Calculated properties

## bare Ru(0001) versus amorphous SiO2 with 4.1 OH per nm², initial uptake of tricarbonyl(trimethylenemethane)ruthenium after the inhibitor 1-hexyne (100 Pa; a full layer wherever it stays), precursor at 10 Pa
transition-state theory on rev-vdW-DF2//r²SCAN+rVV10 (no better than guessing on published processes) results
remark: this method missed its lab check on sticking probabilities; first steps on ideal surfaces, not a film's selectivity; one patch of a glass that a learned potential made; the reference surface relaxed to a lower form; the slab has a lower form; this approach missed its lab check on selectivity; uptake on Ru(0001) may be too low
log10 of the Ru(0001)/SiO2 uptake rate ratio at 150 °C: -90.5